Calculated properties

1. Cu₃Nb₂O₈ (P-1), O-site F (site 4 of 4), 1/16 substitution: Hartree-Fock (remark: not the ground state) total magnetic moment per cell 5 μ_B, maximum site-projected spin moment 0.934 μ_B